DFT results

| Compound | Symmetry | Theory | Remark | Energy of formation [eV per atom] |
|---|---|---|---|---|
| Ga₂ZnCu₂Se₅ | Cm, monoclinic | optPBE-vdW | - | -0.51 |
| Rh₂Al₃ | P-3m1, trigonal | RPA@r²SCAN | - | -0.81 |
| BiAuCaSr | F-43m, cubic | rSCAN | - | -0.93 |
| BaCaRh2Ge2 | P4mm | DFT-r2SCAN | - | -0.77 |
| Ta4RhAu3 | I4/mmm | PET-OMat-S (machine-learned potential) | - | -0.16 |
| Li₂NaKSe₂ | P4mm, tetragonal | DFT-HSE06 | - | -1.30 |
| Al₃Zn₂Mg | Cmmm, orthorhombic | OFR2 | - | 0.03 |
| Al₄NbSc | F-43m, cubic | LAK | - | -0.52 |
| Rb2H2S | C2/c | AM05 | doubtful: it includes the strain energy of another functional's geometry | -0.56 |
| Ag₂CaSe₄ | I4₁/a, tetragonal | DFT-PBEsol | - | -0.50 |
| InHgPSe | R3m, rhombohedral | r²SCAN+SOC | - | -0.35 |
| BeCdZn2Se4 | R3m | r²SCAN+D3(BJ)-ATM | doubtful: it includes the strain energy of another functional's geometry | -0.77 |